Calculated properties

Formula & Symmetry & Theory & net spin moment [μ_B/atom] \\
\hline
LiCrUSe$_{4}$ & Imma & r2SCAN & 0.71 \\
Zr$_{2}$Cu$_{3}$ & P4/nmm & r2SCAN & 0.00 \\
Ni$_{2}$CoSe$_{4}$ & C2/m & r2SCAN & 0.00 \\
La5Sc4Sn4 & I4/m & r2SCAN & 0.49 \\
Th$_{3}$VN$_{6}$ & Cmc2$_{1}$ & r2SCAN & 0.10 \\
ZrTiGa & P4/nmm & r2SCAN & 0.29 \\
Eu2HI2F & P-4m2 & r2SCAN+rVV10 & 2.33 \\
CeFeGeH$_{2}$ & P6$_{3}$/mmc & r2SCAN & 0.00 \\
Ce3GaBr3 & Pm-3m & r2SCAN+rVV10 & 0.00 \\
PuC$_{10}$O$_{2}$N$_{2}$H$_{10}$Cl$_{4}$ & P$\bar{1}$ & r2SCAN+rVV10 & 0.07 \\
CoIr$_{6}$Ga$_{5}$ & Immm & r2SCAN & 0.21 \\
Ti3Co2In & P4/mmm & r2SCAN & 0.00 \\